First-principles data

| Crystal | Space group | System | Theory | Formation enthalpy [eV/atom] |
|---|---|---|---|---|
| hexagonal lithium borocarbide (LiBC) | P6$_3$/mmc, #194 | - | rev-vdW-DF2 | -0.43 |
| cubic RbYMnF$_6$ | F-43m, #216 | - | r2SCAN+U | -3.61 |
| NaNi2AlO6 | Cm | no spin | r2SCAN+rVV10 | -1.69 |
| orthorhombic Lu$_5$Nb$_3$Ir$_6$B$_4$ | Pmmm, #47 | - | r²SCAN | -0.87 |